Mg4RhPd2Au [R-3m], neutral Au vacancy, 32-atom cell, from the pure elements by BLYP (remark: doubtful: it includes the strain energy of another functional's geometry) → ΔEf 0.91 eV
cubic ScZrIrAg [#216], neutral Sc on the Ag site, 32-atom cell, from the pure elements by r2SCAN+SOC → ΔEf 0.62 eV
orthorhombic TaNb2WSe8 [#25], neutral O interstitial, 24-atom cell by r2SCAN+rVV10 (remark: doubtful: the cells may differ in a second way, such as a distortion that only some of them made, so their differences needn't come from the stated change) → average DOS within approximately ±0.4 eV of the Fermi level 0.394 states/eV per atom
monoclinic Bi4S3Te3 [#8], neutral Te on the Bi site (site 3 of 4), 30-atom cell by r2SCAN+D3(BJ) → average outward breathing displacement of the defect's nearest neighbours 0.005 Å, maximum host-atom displacement Δr_max 0.149 Å
(010) monoclinic Ba3MoO6 surface [#12], 6.0 Å film by r2SCAN → electron affinity (EA) 1.41 eV
Ca2Rh4NiB4 [Fmmm], Zr substituting for Ca, 1 in 8 by PBEsol → average DOS within approximately ±0.4 eV of the Fermi level 0.249 states/eV per atom
monoclinic Rb2Li4Ac2Bi3Sb [#8] by HSE06 → D_calc 5.836 g/cm3, average nearest-neighbor distance ⟨dNN⟩ 3.086 Å, lattice constant a 21.02 Å, lattice constant b 4.893 Å, cell length c 8.469 Å, lattice parameter β (conventional cell) 113.8 °
(11-20) trigonal KLiMnCl6 surface [#149], 9.3 Å film by PBEsol → largest on-site spin moment 2.761 μ_B
monoclinic Cs2Cd2SPo2 [#12] by r2SCAN+rVV10 → hole effective mass (harmonic mean over directions) 0.425 m_0
Ca6AuSb2, (10-10) film, about 14 Å thick (on the ordered crystal's own axes), with Ba for the outermost Ca by PBEsol → average nearest-neighbor distance ⟨dNN⟩ 3.117 Å, height difference Δz between the highest and lowest atoms 13.58 Å, first-neighbor distance from a substitutional site to the film's host atoms 3.247 Å
(0001) rhombohedral Fe2Co2Al surface [#166], 4.1 Å film by PBEsol+SOC → surface energy per unit area 2.86 J/m2
Ta11W [Cmmm] by r2SCAN → average volume per atom 17.8 Å³ per atom